We ran r2SCAN+rVV10 on Na3As (trisodium arsenide) (P63/mmc) and found that its net spin moment is 0.00 μB/atom.

When ScSbTe (P4/nmm) is calculated with r2SCAN+rVV10, the net spin moment is 0.00 μB/atom.